Computed values

DD-RSH-CAM predicts that pentaerythritol (C5H12O4) has a calculated Eg (direct) of 9.753 eV.
BEEF-vdW predicts that α-PbO2 [Pbcn] (-1.6% uniaxial strain along [100]) has an energy relative to the unstrained structure of 0.847 meV per atom and a uniaxial normal stress (compression negative) of -1.154 GPa.
LDA predicts that trigonal CdTe [P-3m1, no. 164] has a conduction-band effective mass of 0.11 m0. Experimentally, CdTe (zincblende, F-43m) has an electron mass of 0.1 m_e.
r2SCAN+D3(BJ) predicts that tetragonal CSe2 [P4_2/mnm, no. 136] (at a pressure of 1.5 GPa) (remark: doubtful) has a hole effective mass (harmonic mean over directions) of 0.651 m0.
HSE predicts that TlSnSbBr6 [P312] (on the lattice of TlGeSbBr6) has a calculated Eg (direct) of 2.538 eV.
r²SCAN gives orthorhombic LaCoGaSi [Cmcm, no. 63] (constrained to the LaPtGaSi lattice) a density of states N(E) averaged over approximately EF ± 0.2 eV of 0.850 states/eV per atom.
r²SCAN gives YTiTa2O8 [P2] a formation enthalpy of -3.3 eV per atom.
r²SCAN predicts that orthorhombic NiSbO2 [C222_1, no. 20] (spin polarisation off) has a calculated band gap of 0.0 eV.
HSE predicts that orthorhombic CdSnS [Cmcm, no. 63] (at a pressure of 1 GPa) has a calculated band gap of 0.0 eV.
PET-OMat-S (machine-learned potential) gives tetragonal Ba5Sn [P4/mmm, no. 123] a stiffness matrix element C44 of 9.06 GPa, a Poisson's ratio (Voigt–Reuss–Hill average) of 0.230, a polycrystalline longitudinal elastic wave velocity vl of 2.205 km/s, a speed of sound (shear waves, polycrystal) of 1.305 km/s and an elastic Debye temperature θD of 112.6 K.
GGA-PBEsol gives rhombohedral BaCaAsBr [R-3m, no. 166] a lowest ω_opt(Γ) (< 0 if imaginary) of 46.90 1/cm, an average high-frequency dielectric constant of 5.573, a directionally averaged long-wavelength refractive index of 2.361 and an optical anisotropy Δn (ne − no) of -0.116.
r²SCAN predicts that BaMgCu [P4/nmm] has a density of states N(E) averaged over approximately EF ± 0.2 eV of 0.727 states/eV per atom, a G_VRH of 9.50 GPa, a Hill-averaged Young's modulus of 23.47 GPa, a stiffness matrix element C11 of 40.97 GPa, a stiffness matrix element C12 of 14.18 GPa and a stiffness matrix element C13 of 10.18 GPa.
GGA-PBEsol gives trigonal Sc3Ag2Cu [P-3m1, no. 164] (remark: without LO-TO splitting) a highest Γ-point phonon frequency of 222 1/cm.
MACE-MPA-0 (machine-learned potential) predicts that trigonal W2Ir3Ru3 [P-3m1, no. 164] has a G_VRH of 197.2 GPa, a Hill-averaged Young's modulus of 505.0 GPa, a stiffness matrix element C11 of 673.8 GPa, a stiffness matrix element C12 of 232.4 GPa, a stiffness matrix element C13 of 240.3 GPa and a stiffness matrix element C33 of 681.2 GPa.
GGA-PBEsol predicts that Ca2Lu3ScO8 [Cm] (remark: doubtful) has a hole effective mass (harmonic mean over directions) of 1.339 m0.
mBEEF predicts that β-O has a largest local magnetic moment (spin contribution) of 0.840 μB.